r²SCAN run on hexagonal CdS [No. 186], WZ, (0001)[2-1-10] shear loading, other σij = 0 (remark: not checked against measurements) finished: critical engineering shear strain at the stress peak = 28 %